crystal & case & theory & remark & result \\
\hline
antipolar Pbca-Hf0.25Zr0.75O2 with 6.25% of the host cations replaced by calcium and 3.12% of the oxygen sites left vacant to compensate & fully relaxed, single Zr23Hf7Ca2O62 SQS & r²SCAN & not checked against measurements & calculated bandgap (counting any defect levels) 4.09 eV \\
polar orthorhombic (Pca21) Hf0.5Zr0.5O2 with Gd on 12.5% of the cation sites and compensating vacancies on 3.12% of the O sites & epitaxially strained to the (111) plane of the polar phase at -2% biaxial strain, in its own lowest-energy orientation, single Hf14Zr14Gd4O62 SQS & HSE06 on r2SCAN+rVV10 geometries & not checked against measurements; 4f levels left out & calculated bandgap (counting any defect levels) 5.32 eV \\
polar orthorhombic (Pca21) HfO2 with Y on 6.25% of the cation sites and Ta on 6.25% of the cation sites & (001) film at 0% biaxial strain, one quasi-random Hf28Y2Ta2O64 cell, uniform polarization reversal with the polar and spacer layers swapping roles & HSE06 on r2SCAN+rVV10 geometries & - & calculated bandgap (at the transition state) 5.57 eV \\
rutile TiO2 with 1 Ga for Ti and 1 P for Ti in 16 formula units & lowest arrangement found, stress-free, space group P1 & HSE06 on r2SCAN+rVV10 geometries & not checked against measurements; the rutile cell can't hold a distortion that may lower it & calculated bandgap 3.56 eV \\
perovskite BaTiO3 with 1 Y for Ba and 1 Al for Ti in 8 formula units & one quasi-random cell, stress-free, space group Cm & DD-PBE0 on r2SCAN+rVV10 geometries & not checked against measurements & calculated bandgap 3.65 eV \\
ZB AlN containing 25% beryllium and 25% germanium (cation basis) & fully relaxed, single Al24Be12Ge12N48 SQS & HSE06 on r2SCAN+rVV10 geometries & this method missed its lab check & calculated bandgap (counting any defect levels) 3.76 eV \\
polar orthorhombic (Pca21) Hf0.5Zr0.5O2 with Ba on 3.12% of the cation sites and compensating vacancies on 1.56% of the O sites & (001) growth plane, -2% biaxial strain, disorder represented by a single quasi-random Zr16Hf15BaO63 supercell & LDA & not checked against measurements & calculated bandgap (counting any defect levels) 3.85 eV \\
monoclinic (P21/c) HfO2 with Y on 6.25% of the cation sites and Mo on 3.12% of the cation sites & stress-free, one quasi-random Hf29Y2MoO64 cell & HSE06 & not checked against measurements & calculated bandgap (counting any defect levels) 3.21 eV \\
KTaO3 perovskite & biaxially strained (111) film, ε = -2%, space group R-3m & HSE06 on r2SCAN+rVV10 geometries & not checked against measurements & calculated bandgap 3.58 eV \\
GaN with dual cation substitution by Mg (12.5%) and Mo (4.17%) in the layered-hexagonal (h-BN-type) phase, layers held planar & fully relaxed, single Ga40Mg6Mo2N48 SQS & LDA & the same calculation in HSE06 missed its lab check & calculated bandgap (counting any defect levels) 0.87 eV \\
orthorhombic Pca2_1 HfO2 with Al and Y on 3.12% and 3.12% of the cation sites and compensating V_O on 1.56% of the O sites & zero stress, one Hf30AlYO63 SQS supercell, coherent switching path through the t-phase & HSE06 on r2SCAN+rVV10 geometries & the tetragonal structure is distorted & calculated bandgap (at the transition state) 5.92 eV \\
ZB ZnO containing 8.33% lithium and 8.33% aluminum (cation basis) & fully relaxed, single Zn40Li4Al4O48 SQS & HSE06 on r2SCAN+rVV10 geometries & this method missed its lab check & calculated bandgap (counting any defect levels) 2.61 eV \\